First-principles data

The (001) facet of CaCo4Sn6 in I-42m (13.9 Å film) was studied in mBEEF, where its DOS within ~0.2 eV of E_F equals 0.555 states/eV per atom. Within HSE06+D3, a 2D form of HgBr2 in P-3m1 (2 layers) is found to have a conduction band minimum below the vacuum level of 4.78 eV. Within PET-MAD-S 1.6 (machine-learned potential), Ca2Au2MgZn3Ga2 in C2 is found to have a heat of formation of -0.50 eV/atom. The (110) facet of Mg2Pd3Zn in P4/mmm (6.3 Å film) was studied in HSE06 hybrid DFT (remark: doubtful: it includes the strain energy of another functional's geometry), where its surface energy γ equals 1.21 J m⁻². The (10-11) facet of Ba2Pt2Al in R-3m (15.0 Å film) was studied in r²SCAN+D3(BJ), where its calculated band gap equals 0.00 eV. Within DFT-LDA, the (11-20) facet of Mg4ZnSe5 in R3m (8.3 Å film) is found to have a conduction band minimum below the vacuum level of 3.73 eV. Within HISS, the (100) facet of RaAg2SnSe4 in I222 (10.5 Å film) (remark: doubtful: the cells may differ in a second way, such as a distortion that only some of them made, so their differences needn't come from the stated change) is found to have a calculated minimum direct energy gap of 1.919 eV. CdHgZn3Te5 in R3m was studied in HISS, where its calculated band gap equals 1.48 eV. The Sn_Mg defect in Ca4MgIn3 in R-3m (1 in 4) was studied in r2SCAN meta-GGA, where its DOS within ~0.4 eV of E_F equals 0.450 states/eV per atom. The V_Co (q = 0) defect in Co2AlGe2 in P-3m1 (30-atom cell) was studied in DFT (PBEsol), where its mean outward NN displacement Δr around the defect equals -0.015 Å and its displacement d_max of the most displaced host atom equals 0.108 Å. The Al_Co defect (site 6 of 8) in Ru2Co4Cu in P3m1 (4.17% Al) was studied in r2SCAN meta-GGA, where its cell parameter a equals 2.592 Å, its c-axis length equals 28.76 Å, its doped-site bond distance d_avg, averaged over the 12 nearest neighbours equals 2.557 Å and its per-atom volume change ΔV/V_0 equals 0.541 %. Within HLE16, the V_S (q = 0) defect (site 6 of 7) in Hf2Zr2S7Se in P3m1 (48-atom cell) is found to have a largest single-site spin moment (m_max) of 0.477 μ_B. The (11-20) facet of SrMgAuAg in R3m (7.0 Å film) was studied in r2SCAN meta-GGA (remark: doubtful), where its DOS within ~0.2 eV of E_F equals 0.435 states/eV per atom. Within DFT (PBEsol), MgRh3In2 in P4/mmm (remark: without LO-TO splitting) is found to have a maximum zone-center phonon frequency (no LO-TO splitting) of 315 1/cm. Ti4InGa in C2/m was studied in SevenNet-0 (machine-learned potential) (remark: doubtful: it relaxed to a cell whose proportions differ from the given one's by over 8%), where its average volume per atom equals 17.6 Å³ per atom. Within DFT-LDA, the (11-20) facet of MgPb4S2Se3 in R3m (6.2 Å film) (remark: doubtful: the cells may differ in a second way, such as a distortion that only some of them made, so their differences needn't come from the stated change) is found to have a VBM depth below vacuum of 4.90 eV. Within DFT (PBEsol), the V_Cs (q = 0) defect in CsPO3 in Pnma (40-atom cell) (remark: doubtful: the cell isn't fully relaxed) is found to have a total spin magnetic moment of the cell of 0.355 μ_B and a largest single-site spin moment (m_max) of 0.073 μ_B. Within PET-OMat-S (machine-learned potential), the Ag_Cr (q = 0) defect in AgCrTiS4 in I212121 (28-atom cell, from the pure elements) is found to have an E_f of 2.53 eV. Co2In3 in P-3m1 was studied in DFT (PBEsol) (remark: without LO-TO splitting), where its maximum zone-center phonon frequency (no LO-TO splitting) equals 230 1/cm. Within DFT (PBEsol), InGa4P5 in R3m is found to have an average volume per atom of 21.1 Å³ per atom. Within r²SCAN+SOC, the (101) facet of Mg5La4Y in P4/mmm (11.4 Å film) is found to have a DOS within ~0.2 eV of E_F of 1.066 states/eV per atom. Ru substituting for Fe in FeGe2 in I4/mcm (1 in 8) was studied in HSE06 hybrid DFT, where its DOS within ~0.4 eV of E_F equals 0.219 states/eV per atom, its spin polarization around the Fermi energy equals 37.71 %, its total spin magnetic moment of the cell equals 16.32 μ_B and its largest single-site spin moment (m_max) equals 2.942 μ_B. The He_i (q = 0) defect in W3MoSe2Te6 in P3m1 (36-atom cell, from the pure elements) was studied in PET-OMat-S (machine-learned potential) (remark: doubtful: it includes the strain energy of another functional's geometry), where its E_f equals 37.80 eV. Within DFT (PBEsol), CdZn2STeSe in I212121 is found to have a mixing energy relative to CdZn2STe2 and CdZn2SSe2 in the C222 structure of 8.935 meV atom⁻¹.